Calculated properties

Calculations on Ir2Ru (P-3m1) with the Boltzmann equation for a metal (on r2SCAN's electron-phonon coupling, with PBEsol's spin-orbit correction) yield an electronic mean free path ℓ at T = 300 K from r²SCAN, with any spin–orbit coupling correction included of 5.9 nm, an electron-phonon resistivity ρe-ph at T = 300 K of 8.26 uOhm cm, a r2SCAN resistivity of a square wire of width 8 nm at 300 K, including any spin-orbit correction of 11.3 uOhm cm, a Drude relaxation time at 300 K (r2SCAN, with any spin-orbit correction) of 7.2 fs, a resistivity along the most resistive direction divided by that along the least resistive (r²SCAN, any spin-orbit correction included) of 1.42 and a phonon-limited resistivity at 300 K along the most conductive direction (r2SCAN, with any spin-orbit correction) of 7.45 uOhm cm.